DFT results

Crystal & Symmetry & Theory & Result \\
\hline
Pb2Se5 & P1 & r2SCAN+rVV10 & electron mass (at 2° from a) 0.12 m_e; electron mass (at 2° from the normal to the ac plane) 1.4 m_e; electron mass (at 3° from c) 3.0 m_e \\
PdAsO4 & C2/c & r2SCAN meta-GGA & electron mass (at 16° from the normal to the ab plane) 10 m_e; electron mass (at 16° from a) 22 m_e; electron mass (along b) 24 m_e \\
In3ScF6 & I4/m & r2SCAN meta-GGA & electron mass (in the ab plane) 0.47 m_e; electron mass (along c) 0.53 m_e \\
Ga2InBa3O8 & C2/m & r2SCAN meta-GGA & electron mass (at 6° from a) 3.5 m_e; electron mass (along b) 5.4 m_e; electron mass (at 6° from the normal to the ab plane) 21 m_e \\